HSE06 gives N substituting for O near the a-HfO2/a-InGaZn4O7 interface (site in the amorphous InGaZn4O7 film, 6.5 Å off interface 2, bonds to 1 gallium, 1 indium and 2 zinc) (remark: one site in one model) a net spin magnetic moment in charge state -1 of 0.00 μ_B, a d_min of the N atom (bond to Ga, q = -1) of 1.845 angstrom and a q_IAO(N), charge state -1 of -1.28 e.
HSE06 gives a C dangling bond (backed by three C, a C on a Si site of the top layer) with Sb in place of the C near the interface of SiO2 on the polar faces of 4H-SiC (model 4) (at a depth of 1.1 Å in 4H-SiC, measured from interface 1 between its Si face (0001) and SiO2) (remark: one site in one model) a net spin magnetic moment in charge state +2 of 0.00 μ_B, a d_min of the Sb atom (bond to C, q = +2) of 2.025 angstrom and a q_IAO(Sb), charge state +2 of 1.52 e.
HSE06 gives a Ga dangling bond (backed by three N) with added S near the interface of Si3N4 on the polar faces of GaN (0.6 Å into the GaN from interface 1, the Ga face, (0001), of GaN against Si3N4) (remark: one site in one model; the passivant also bonds to other atoms; its rebonding leaves an atom further out short of a bond) a net spin magnetic moment in charge state +1 of 0.00 μ_B, a d_min of the S atom (bond to N, q = +1) of 1.710 angstrom and a q_IAO(S), charge state +1 of 0.21 e.
HSE06 predicts that In substituting for Hf near the a-HfO2/a-In3GaZn2O8 interface (z = 5.6 Å into a-HfO2 (z = 0 at interface 2), bonding neighbors: 6 O) (remark: one site in one model) has a net spin magnetic moment in charge state +1 of 0.00 μ_B, a d_min of the In atom (bond to O, q = +1) of 2.049 angstrom and a q_IAO(In), charge state +1 of 1.17 e.
HSE06 predicts that a single Si vacancy in the near-interface region of Al2O3 on (001)-oriented Si (0.2 Å into the Si from interface 1, the upper (001) face of Si against Al2O3, at a site bonded to 2 O + 2 Si) (remark: one site in one model) has a net spin magnetic moment in charge state -1 of 1 μ_B, a d(O–O), shortest across the vacancy in the -1 charge state of 2.67 angstrom and a highest Hirshfeld atomic spin density, on Si, q = -1 of 0.27 μ_B.
HSE06 predicts that interstitial C near the interface of SiO2 on Si3N4 (1.3 Å into the amorphous SiO2 from interface 2, bonded to 1 N + 1 O + 1 Si at charge +2, bonded to 1 O + 2 Si at charge -2) (remark: one site in one model; its depth differs with its charge) has a net spin magnetic moment in charge state +1 of 1 μ_B, a d_min of the C atom (bond to O, q = +1) of 1.318 angstrom, a q_IAO(C), charge state +1 of -0.05 e and a highest Hirshfeld atomic spin density, on C, q = +1 of 0.50 μ_B.
HSE06 predicts that O-site N with added H close to the a-Al2O3/a-InGaZn4O7 interface (distance from interface 1 into the amorphous InGaZn4O7: 2.2 Å) (remark: one site in one model) has a net spin magnetic moment in charge state 0 of 0.00 μ_B.
HSE06 gives a near-interfacial V_O center in the SiO2 (amorphous)/β-Ga2O3(-201) stack (z = 5.7 Å into a-SiO2 (z = 0 at interface 1), bonding neighbors: 2 Si) (remark: one site in one model) a net spin magnetic moment in charge state +2 of 0.00 μ_B and a d(Si–Si), shortest across the vacancy in the +2 charge state of 4.31 angstrom.
HSE06 predicts that interstitial H near the pseudomorphic Al0.5Ga0.5N/GaN(0001) interface (6.3 Å from interface 1 toward the Al0.5Ga0.5N interior, Ga-face ((0001)) GaN abutting Al0.5Ga0.5N, relaxed to 1 Ga + 1 N bonds at charge +1 and to 2 Al + 1 Ga bonds at charge -1) (remark: one site in one model) has a net spin magnetic moment in charge state +1 of 0.00 μ_B, a d_min of the H atom (bond to N, q = +1) of 1.006 angstrom and a q_IAO(H), charge state +1 of 0.24 e.
rev-vdW-DF2 on r2SCAN+rVV10 geometries predicts that a single P atom on a pristine freestanding 1H-WS2 monolayer (at its landing spot on the sheet) has a net spin magnetic moment μs of 1 μ_B.
r2SCAN predicts that an interstitial Mo impurity in hydrogenated silicon nitride dielectric (amorphous SiN:H, [H] = 20 at.%) (net charge +2, mean of per-cell minimum-energy sites) (remark: the glass is a bond-switching model) has a total spin moment M_tot of 1.5 μ_B.
HSE06 predicts that a near-interface V_Si in the ZrO2/SiO2/Si(001) gate stack (interface 1: upper (001) face of Si next to SiO2, distance into Si: 1.7 Å, site coordination: 4 Si) (remark: one site in one model; the defect moves or rebonds away from this site) has a net spin magnetic moment in charge state +1 of 1 μ_B, a d(Si–Si), shortest across the vacancy in the +1 charge state of 3.01 angstrom and a highest Hirshfeld atomic spin density, on Si, q = +1 of 0.53 μ_B.